Calculations on acetic acid adsorbed on TiN(111), with a full layer of F in the places of the next N (coverage 1.08 per nm², intact) with r2SCAN+rVV10 (remark: an idealized termination) yield a shortest nonbonded C···F distance between adsorbate C and surface F of 2.74 Å, a largest change in C–O bond distance upon adsorption of -0.003 Å, a largest change in C–H bond distance upon adsorption of 0.002 Å and a largest change in O–H bond distance upon adsorption of 0.001 Å.